First-principles data

crystal; space group; case; theory; remark; result; observed
Ta2Se (tantalum selenide); P4/nmm; -; MACE-MPA-0 (machine-learned potential); -; heat of formation -0.5 eV atom⁻¹; -
rock-salt PbSe; Fm-3m; -; optB88-vdW; -; "longitudinal sound speed in the polycrystalline material 3.257 km/s; S-wave velocity of the polycrystalline material 1.875 km/s; elastic-constant Debye temperature TD 197.3 K"; longitudinal speed of sound 3220 m/s (NaCl type), transverse speed of sound 1750 m/s (300 K, ultrasonic pulse-echo), Debye temperature 138 K (cubic, single crystal)
(110) chalcopyrite CuGaSe2 surface; -; 6.0-Å-thick slab; LDA; doubtful: it includes the strain energy of another functional's geometry; surface energy σ 0.5 J/m2; -
rhombohedral graphite (C); R-3m; neutral C vacancy, 32-atom cell, from the pure elements; SCC-DFTB+LJ (tight binding); doubtful: it includes the strain energy of another functional's geometry; defect formation energy 8.2 eV; C (graphite, P63/mmc): vacancy formation energy 7 eV (for C)